Computed values

Q: What does DFT (LDA) give for orthorhombic HgMg3Te4 [Amm2, orthorhombic] (+2% uniaxial strain along [001])?
A: The strain energy is 0.878 meV per atom and the σ (uniaxial, tension positive) is 0.436 GPa.

Task: estimate the Tersoff (force field) result for wurtzite BeO (+1.5% biaxial strain in the (11-20) plane, other dimensions held).
Answer: strain energy 5.485 meV per atom and mean in-plane normal stress in the tension-positive convention 7.662 GPa

Task: estimate the PET-OMAD-S (machine-learned potential) result for rhombohedral YAl3O6 [R3, rhombohedral] (+1.5% uniaxial strain along [0001]).
Answer: strain energy 1.933 meV per atom and σ (uniaxial, tension positive) 4.387 GPa

Q: What does MACE-MPA-0+D3(BJ) (machine-learned potential) give for orthorhombic PbCd3Se3Te [Pmm2, orthorhombic] (-3% biaxial strain in the (010) plane)?
A: The strain energy is 5.814 meV per atom and the mean in-plane normal stress in the tension-positive convention is -0.880 GPa.

Task: estimate the DFT-r2SCAN result for HfZr2TiO8 [Pm] (+1% biaxial strain in the (001) plane).
Answer: strain energy 1.233 meV per atom and mean in-plane normal stress in the tension-positive convention 0.997 GPa

Q: What does DFT-r2SCAN give for CdHgSTe [Pmm2] (+0.8% biaxial strain in the (001) plane)?
A: The strain energy is 0.483 meV per atom and the mean in-plane normal stress in the tension-positive convention is 0.317 GPa.

Task: estimate the DFT-r2SCAN result for rhombohedral Cd3Hg2SeTe4 [R3m, rhombohedral] (-2.4% biaxial strain in the (10-10) plane, other dimensions held).
Answer: strain energy 12.25 meV per atom and mean in-plane normal stress in the tension-positive convention -2.523 GPa

Task: estimate the r²SCAN-L result for monoclinic SnSi3 [Cm, monoclinic] (-1.5% biaxial strain in the (001) plane).
Answer: strain energy 4.892 meV per atom and mean in-plane normal stress in the tension-positive convention -2.456 GPa

Q: What does DFT-PBEsol give for delafossite CuAlO2 [R-3m, rhombohedral] (-0.8% uniaxial strain along [11-20])?
A: The strain energy is 0.548 meV per atom and the σ (uniaxial, tension positive) is -2.232 GPa.

Q: What does PET-OMat-S (machine-learned potential) give for monoclinic NiBi2 [C2/m, monoclinic] (+1.6% uniaxial strain along [001])?
A: The strain energy is 1.118 meV per atom and the σ (uniaxial, tension positive) is 0.907 GPa.

Task: estimate the MACE-MPA-0 (machine-learned potential) result for BaSrAsI [R3m] (-0.8% biaxial strain in the (11-20) plane).
Answer: strain energy 0.719 meV per atom and mean in-plane normal stress in the tension-positive convention -0.374 GPa

Task: estimate the GFN1-xTB (tight binding) result for zinc-blende AlAs [F-43m] (+1.5% shear strain between [001] and [110]).
Answer: strain energy 0.568 meV per atom and shearing stress 0.571 GPa